Computed values

Calculations on C24H36N2O6 (P-1, #2) with r2SCAN+rVV10 yield an energy separation between the two highest valence bands of 0.28 eV.
With r2SCAN+rVV10, we obtain for Rb2AgSb (Cmcm) an energy separation between the two highest valence bands of 0.08 eV.
With r2SCAN, we obtain for AgH3F4 (R-3c, #167) an energy separation between the two highest valence bands of 0.00 eV.
With r2SCAN+rVV10, we obtain for Mg3BiSb (P-1, #2) an energy separation between the two highest valence bands of 0.24 eV.
Calculations on C21H13BF2N2S (P-1, #2) with r2SCAN+rVV10 yield an energy separation between the two highest valence bands of 0.00 eV.
Calculations on Tl3Sr2PaSe6 (C2/m, #12) with r2SCAN+rVV10 yield an energy separation between the two highest valence bands of 0.60 eV.
With r2SCAN, we obtain for NaSn (I41/acd) an energy separation between the two highest valence bands of 0.00 eV.
Calculations on Mg2InNbO6 (R3) with r2SCAN yield an energy separation between the two highest valence bands of 0.00 eV.
With r2SCAN, we obtain for RbTl(SO4)2 (R32, #155) an energy separation between the two highest valence bands of 0.00 eV.
With r2SCAN, we obtain for Sr4ZrTi3O12 (Pmmm) an energy separation between the two highest valence bands of 0.00 eV.
Calculations on PbTiF6 (R-3m, #166) with r2SCAN yield an energy separation between the two highest valence bands of 0.29 eV.
With r2SCAN+rVV10, we obtain for Cs3Ag3Bi2 (R-3m, #166) an energy separation between the two highest valence bands of 0.16 eV.
Calculations on Re3Se4Br (P21/c, #14) with r2SCAN yield an energy separation between the two highest valence bands of 0.00 eV.
Calculations on ErBiW2O9 (Pnma, #62) with r2SCAN yield an energy separation between the two highest valence bands of 0.00 eV.
With r2SCAN, we obtain for Na5TlSn3 (P21/c, #14) an energy separation between the two highest valence bands of 0.00 eV.
With r2SCAN+rVV10, we obtain for C12H24Br2FeN24O6 (P-1) an energy separation between the two highest valence bands of 0.24 eV.
With r2SCAN+rVV10, we obtain for C10H6N4O4S2 (P21/c, #14) an energy separation between the two highest valence bands of 0.00 eV.
Calculations on Ba6Hf5S16 (I4/mmm, #139) with r2SCAN+rVV10 yield an energy separation between the two highest valence bands of 0.00 eV.
Calculations on CeTh3S8 (I4/mmm) with r2SCAN yield an energy separation between the two highest valence bands of 0.03 eV.
Calculations on LaHgO2Br (P21/m, #11) with r2SCAN yield an energy separation between the two highest valence bands of 0.06 eV.
Calculations on Ba2PdBr6 (P21/c) with r2SCAN+rVV10 yield an energy separation between the two highest valence bands of 0.00 eV.
With r2SCAN, we obtain for SmZrF7 (P21/c) an energy separation between the two highest valence bands of 0.00 eV.
With r2SCAN+rVV10, we obtain for CsAuSe (Cmcm) an energy separation between the two highest valence bands of 1.20 eV.
With r2SCAN, we obtain for Sc3GaO6 (Cmc21, #36) an energy separation between the two highest valence bands of 0.09 eV.